DFT results

PBEsol on HSE06 geometries run on HfZrO4 [Pc], Ag on Hf's site, polar orthorhombic phase, Hf and Zr in alternate (001) planes, charge -2, spin 1/2, about C1 symmetry, nucleus: Hf with 7 O at 2.05 to 2.26 Å, 3.7 Å from the atom with the most spin finished: net spin on the atom (in its Voronoi cell) = 0.003 electrons